crystal	case	theory	remark	mean ICOHP of the intact back bonds to Al before the modification (surface Al bonded to 1 S of the added atoms) [eV]	mean ICOHP of the intact back bonds to Al after the modification (surface Al bonded to 1 S of the added atoms) [eV]
initially clean Al(100) after adsorption of 3.1 S atoms per nm²	1.27 nm² cell	r²SCAN+rVV10	a rebuilt layer, which a real surface needn't reach; from a provisional projection	-2.06	-1.74